Computed values

GaInO₃ (space group Cmc2₁), +2% biaxial strain in the (010) plane, other dimensions held | LAK | electron band mass 0.26 m₀
ilmenite-type ZnTiO3 (space group R-3), +3% biaxial strain in the (0001) plane, other dimensions held | mBJ | electron band mass 3.09 m₀
ordered Pb₃Mg₂Se₂Te₀.₅S₂.₅ (space group Pm) | r²SCAN | electron band mass 0.33 m₀
FeN3O3Br (space group P63mc), at 3 GPa | HSE06+D3 (remark: doubtful) | electron band mass 4.57 m₀
ordered Cd₀.₂₅Hg₀.₇₅S (space group P4̄3m), on the lattice of MgHg3S4 | HSE | electron band mass 0.08 m₀
Br₂Cl₄SeTl₂ (space group I4/mmm), -3% biaxial strain in the (001) plane | r²SCAN | electron band mass 0.51 m₀
Br₂GeLa₂ (space group P3̄m1) | HSE06+D3(BJ) | electron band mass 0.29 m₀
BeCdO₄Si (space group I4̄) | TM | electron band mass 0.40 m₀
GeO₄W (space group Pnna), +1% biaxial strain in the (001) plane | r²SCAN (remark: doubtful: the result may have an error that comes from the set-up or the analysis) | electron band mass 2.36 m₀
InLaSe₂ (space group R3m) | r²SCAN | electron band mass 1.04 m₀
C5FeSe5 (space group C2/c) | EV93 | electron band mass 3.59 m₀
CaLi₄P₂ (space group R3̄m) | HSE | electron band mass 0.41 m₀
Mg2Sc2O5 (space group P63/mmc) | HSE | electron band mass 0.77 m₀
Sb₂SiZn (space group Pna2₁) | r²SCAN | electron band mass 0.31 m₀
ordered Ga₀.₅Al₀.₅N (space group Cm), -1.6% biaxial strain in the (001) plane | r²SCAN | electron band mass 0.26 m₀
NaNbO3 (space group P4mm), +1.8% shear strain between [001] and [110] | r²SCAN | electron band mass 0.49 m₀
BeCd₂SeTe₂ (space group Imm2), on the lattice of BeZn2SeTe2 | mBJ | electron band mass 0.42 m₀
AlN₄Sc₂Y (space group C2/m) | r²SCAN | electron band mass 0.32 m₀
C₁₂H₁₂S₄ (space group P2₁/c), at 4 GPa | rVV10 | electron band mass 5.84 m₀
AlBaO₄Y (space group I4mm) | SCAN+rVV10 | electron band mass 0.55 m₀
ordered Ba₀.₂₅Ca₀.₇₅O (space group Cmmm) | mBEEF | electron band mass 0.61 m₀
C₂₂H₁₈O₂ (space group P1̄), at 1 GPa | rVV10 (remark: doubtful) | electron band mass 7.13 m₀
C₈H₁₆N₂O₈S₂ (space group P1̄), at 1.5 GPa | rVV10 | electron band mass 3.66 m₀
AlH₃ (aluminum trihydride) (space group R3̄c), at 5 GPa | LDA | electron band mass 0.33 m₀